First-principles data

We ran PBE on ZrSnS₄ (space group C2/m) (at the lattice parameters of TiSnS₄) and found that its computed band gap is 0.00 eV.
When Sr₃Zr₂NbO₉ (space group P3̄m1) (+1.5% strain applied along the [112̄0] axis) is calculated with PBEsol, the computed band gap is 0.00 eV.
We ran GW (G0W0@LDA) on InAlSb₂ (space group P3m1) and found that its computed band gap is 0.86 eV.
When cubic perovskite CsHgF₃ is calculated with HSE06, the computed band gap is 2.44 eV.
When LaTl₂ (space group P6₃/mmc) is calculated with RPBE, the computed band gap is 0.00 eV.
We ran GFN1-xTB (tight binding) on SiGe11 (space group P3m1) (-0.75% uniaxial strain along [11-20]) and found that its computed band gap is 0.00 eV.
We ran HSE06 on a freestanding sheet of HfSnS₂Se₂ (uniaxial ΔL/L_0 = -1% along the in-plane direction orthogonal to a shortest lattice vector) and found that its computed band gap is 0.55 eV.
We ran PBEsol on Ti₂ZrO₆ (space group Immm) and found that its computed band gap is 1.43 eV.
When ZrTi₆N₇ (space group R3̄m) (+1.5% strain applied along the [11̄00] axis) is calculated with LAK, the computed band gap is 0.00 eV.
We ran HSE06@PBE on MgSnO₂ (space group P4mm) and found that its computed band gap is 2.24 eV.
We ran revTPSS on Ti4CN3 (space group Cmmm) and found that its computed band gap is 0.00 eV.
We ran PBEsol on MgZnO₂ (space group Pmn2₁) (-1% isotropic strain within the (001) plane) and found that its computed band gap is 1.76 eV. In experiments on Mg0.5Zn0.5O (alloy), the band gap is 4.5 eV (film, metastable solid solution).